Simulation summary

KRb2ScCl6 (R-3) by r2SCAN meta-GGA => heat of formation -2.4 eV per atom
Ge$_{3}$Sn$_{3}$S$_{4}$Se$_{2}$ (P3m1) by HSE06 hybrid DFT (remark: doubtful: it includes the strain energy of another functional's geometry) => heat of formation -0.2 eV per atom
BaCdSn2Te4 (P2/m) by r2SCAN meta-GGA => heat of formation -0.7 eV per atom
BaNiGa2 (R-3m) by DFT (PBEsol) => heat of formation -0.4 eV per atom
TaZnAl2 (P4/mmm) by MS1 => heat of formation -0.2 eV per atom
Ti$_{2}$YS (R3m) by r²SCAN+SOC => heat of formation -0.7 eV per atom
V$_{4}$GaSnC$_{2}$ (P-6m2) by PET-OMat-S (machine-learned potential) => heat of formation -0.4 eV per atom
In4AlAs2Sb3 (Imm2) by DFT (PBEsol) => heat of formation -0.1 eV per atom
BaTiAs2O8 (P-3) by r2SCAN meta-GGA => heat of formation -2.3 eV per atom
Ta$_{5}$Zn (P-62m) by PET-OMAD-S (machine-learned potential) => heat of formation 0.2 eV per atom
MoW3C4 (Cm) by HSE06 hybrid DFT => heat of formation 0.4 eV per atom
Hf2V2W3 (R-3m) by HSE06 hybrid DFT => heat of formation 0.1 eV per atom
VZr$_{2}$S$_{6}$ (P-31m) by r2SCAN meta-GGA (remark: doubtful: it includes the strain energy of another functional's geometry) => heat of formation -1.5 eV per atom
MgCd2ZnTe4 (Pmm2) by WC => heat of formation -0.4 eV per atom
FeAlO4 (P21/c) by r2SCAN meta-GGA (remark: not the ground state) => heat of formation -2.0 eV per atom
Sn$_{3}$C$_{3}$Pb$_{2}$ (R3m) by SCAN+rVV10 (remark: doubtful: it includes the strain energy of another functional's geometry) => heat of formation 0.8 eV per atom